First-principles data

formula  case  method  remark  result
clean (0001) facet of Ru  reaction SiMe3(OMe) → C4H11OSi* + H* (by C-H scission; SiMe3(OMe) = methoxytrimethylsilane), supercell area of 1.01 nm²  r²SCAN+rVV10  -  Bader partial charge on the reacting Ru atom in the transition-state structure 0.06 e; Bader partial charge on the reacting C atom in the transition-state structure -0.96 e; Bader partial charge on the reacting H atom in the transition-state structure -0.02 e
Mo(110) + (2×1)-O(3-fold hollow) at θ = 1/2  reaction Ru(dmbd)(CO)3 → Ru(dmbd)(CO)2* + CO* (Ru(dmbd)(CO)3 = tricarbonyl(2,3-dimethylbutadiene)ruthenium), supercell area of 1.12 nm²  r²SCAN+rVV10  -  Bader partial charge on the reacting Ru atom in the transition-state structure 0.59 e; Bader partial charge on the reacting C atom in the transition-state structure 0.52 e
bare Pt(111)  reaction RuCp2 → Ru(C5H5)* + C5H5* (RuCp2 = bis(cyclopentadienyl)ruthenium), 1.07 nm² cell  r²SCAN+rVV10  its electronic state is in doubt  Bader partial charge on the reacting Ru atom in the transition-state structure 0.66 e
bare W(110)  reaction Ru(chd)(CO)3 → Ru(chd)(CO)2* + CO* (Ru(chd)(CO)3 = tricarbonyl(1,3-cyclohexadiene)ruthenium), 1.13 nm² cell  r²SCAN+rVV10  -  Bader partial charge on the reacting Ru atom in the transition-state structure 0.54 e; Bader partial charge on the reacting C atom in the transition-state structure 0.09 e
a-SiO₂ with 4.1 OH groups per nm² after chemisorption of Ru(PhEt)(Et-chd) at a surface O-H site to form O-Ru(PhEt)(Et-chd·H)*  reaction Ru(PhEt)(Et-chd·H)* + H2 → RuH(PhEt)* + Et-chd·H2, supercell area of 1.45 nm²  r²SCAN+rVV10  one patch of a glass that a learned potential made; the precursor's own reaction is doubtful; the slab has a lower form  Bader partial charge on the reacting Ru atom in the transition-state structure 0.85 e; Bader partial charge on the reacting C atom in the transition-state structure -0.15 e
clean (111) facet of Cu  reaction RuO4 → RuO3* + O* at a full inhibitor layer of methanethiol (bound by MeSH → CH3S* + ½ H2; 6.1 per nm²), less one molecule per cell,, supercell area of 1.48 nm²  r²SCAN+rVV10  an unconfirmed saddle; the inhibitors move aside, over an unknown barrier  Bader partial charge on the reacting Ru atom in the transition-state structure 1.58 e; Bader partial charge on the reacting O atom in the transition-state structure -1.07 e